Crystal  Theory  Remark  Thermochemical reaction threshold ΔE(0 K) [eV]
the gas-phase ion-pair formation e⁻ + Ir(OAc) → Ir⁺ + OAc⁻ + e⁻  B2GP-PLYP-D3(BJ)//ωB97X-D3(BJ)  not checked against measurements; a ground state's spin is unsure  8.71
Cl-loss channel forming MoO(NH2)⁻ in DEA to gaseous MoOCl(NH2)  ωB97M-V//ωB97X-D3(BJ)  not checked against measurements; a ground state's spin is unsure  3.51
the gas-phase dissociative electron attachment e⁻ + CoCl(NH2) → Co(NH2) + Cl⁻  ωB97M-V//ωB97X-D3(BJ)  not checked against measurements; spin-contaminated  0.86
the gas-phase dissociative electron attachment e⁻ + GaMe2(CF3) → GaMe(CF3)⁻ + CH3  PBE0-D3(BJ)//ωB97X-D3(BJ)  not checked against measurements  1.42
gas-phase dissociative ionization e⁻ + P(vinyl) → P + C2H3⁺ + 2 e⁻  ωB97M-V//ωB97X-D3(BJ)  not checked against measurements  12.22
F-loss channel forming WF3(OH)⁻ in DEA to gaseous WF4(OH)  B2GP-PLYP-D3(BJ)//ωB97X-D3(BJ)  not checked against measurements  3.32
gas-phase EI fragmentation pathway W(CO)5(N2) + e⁻ → [W(CO)5]⁺ + N2 + 2e⁻  ωB97M-V//ωB97X-D3(BJ)  not checked against measurements; far from the other functionals  8.86
the gas-phase dissociative electron attachment e⁻ + HfEt(NMe2)3 → Hf(NMe2)3 + C2H5⁻  ωB97M-V//ωB97X-D3(BJ)  not checked against measurements  3.54